Simulation summary

| compound | space group | theory | remark | result |
|---|---|---|---|---|
| VBrCl | P3m1 | HSE06+D3(BJ) | not the ground state | elastic stiffness constant C33 33.62 GPa; elastic stiffness constant C44 9.55 GPa; maximum atom-resolved spin moment 2.656 μ_B; isotropic Poisson ratio (VRH) 0.261 |
| Sc2AsO2 | I4/mmm | DFT-PBEsol | - | elastic stiffness constant C33 165.9 GPa; elastic stiffness constant C44 9.89 GPa; isotropic Poisson ratio (VRH) 0.350 |
| Nb2Si3C5 | P3m1 | DFT-PBEsol | - | elastic stiffness constant C33 386.9 GPa; elastic stiffness constant C44 60.19 GPa; isotropic Poisson ratio (VRH) 0.294; isotropic aggregate VP 8.478 km s⁻¹; aggregate shear-wave velocity VS 4.577 km s⁻¹; elastic Debye temperature θD 668.1 K |
| niobium cobalt aluminum silicide (Nb3CoAl3Si2) | P-62m | DFT-PBEsol | - | elastic stiffness constant C33 250.8 GPa; elastic stiffness constant C44 127.6 GPa; isotropic Poisson ratio (VRH) 0.292; isotropic aggregate VP 6.972 km s⁻¹; aggregate shear-wave velocity VS 3.782 km s⁻¹; elastic Debye temperature θD 515.7 K |
| Nb2TiCN2 | P-3m1 | DFT-PBEsol | - | elastic stiffness constant C33 512.5 GPa; elastic stiffness constant C44 228.1 GPa; direction-averaged Drude plasma frequency 7.574 eV; in-plane Drude plasma frequency 7.585 eV; intraband plasma frequency ωp (E ∥ c) 7.552 eV; mean ρ0 × λ over crystal directions 6.540 10⁻¹⁶ Ω m² |
| Cd4MgSeS4 | I-4 | DFT-PBEsol | - | elastic stiffness constant C33 70.99 GPa; elastic stiffness constant C44 25.33 GPa; Γ-point frequency of the computational cell's topmost phonon branch 333.7 1/cm; mixing enthalpy with respect to I-4 MgCd4S5 and I-4 MgCd4Se5 -2.332 meV atom⁻¹; isotropic Poisson ratio (VRH) 0.366; isotropic aggregate VP 4.225 km s⁻¹ |
| HfTeH2 | R3m | vdW-DF-cx | - | elastic stiffness constant C33 213.7 GPa; elastic stiffness constant C44 40.50 GPa; isotropic Poisson ratio (VRH) 0.241; isotropic aggregate VP 4.372 km s⁻¹; aggregate shear-wave velocity VS 2.554 km s⁻¹; elastic Debye temperature θD 353.0 K |
| francium gold chloride (Fr2AuCl5) | P4/mmm | DFT-PBEsol | - | elastic stiffness constant C33 31.13 GPa; elastic stiffness constant C44 7.13 GPa; isotropic Poisson ratio (VRH) 0.259; isotropic aggregate VP 2.054 km s⁻¹; aggregate shear-wave velocity VS 1.171 km s⁻¹; elastic Debye temperature θD 119.9 K |